Calculated properties

vacant O site near the boundary between non-crystalline Al₂O₃ and non-crystalline InGa₃Zn₂O₈, z = 3.1 Å into a-Al₂O₃ (z = 0 at interface 2), bonding neighbors: 3 Al
functional: TASK
remark: one site in one model; a lower structure may be missing; the same calculation in HSE06 missed its lab check
U_eff (q = +1): -0.43 eV

HF + bare TiN(111) (Ti-terminated) system, 1.08 intact molecules per nm²
functional: rev-vdW-DF2
remark: the same calculation in r2SCAN+rVV10 missed its lab check; at best metastable, as a reacted form is lower in r2SCAN+rVV10
Ead (negative values indicate attraction to the surface): -0.47 eV